First-principles data

* Na2V3O6 (Cm): r²SCAN calculated minimum direct energy gap 0.20 eV
* Cr4Ti4N7 (P4/mmm): r²SCAN density 5.66 g/cm^3, ΔE vs. competing phases 65 meV atom⁻¹, cohesive energy 5.73 eV/atom, Fermi-level density of states 0.31 per eV per atom